Simulation summary

Q: What does PBEsol+D3 give for Be6P2BiAs in Fmm2, #42 (remark: doubtful: it includes the strain energy of another functional's geometry)?
A: The energy of mixing ΔE_mix (reference states: Be3PAs and Be3PBi, both in space group Pmm2) is -4.349 meV atom⁻¹.

Q: What does WC give for Ga2Al2GeO8(001) surface in C2/m, #12 (7.6 Å thin film)?
A: The E_vac − E_CBM is 5.54 eV.

Q: What does PBE give for Ge5S2Te3(010) surface in Cm, #8 (4.0 Å thin film)?
A: The E_vac − E_CBM is 3.43 eV.

Task: estimate the LDA result for a neutral P vacancy (site 3 of 3) in In7P5As2 in P1, #1 (28-atom supercell).
Answer: theoretical electronic gap between occupied and empty levels 0.000 eV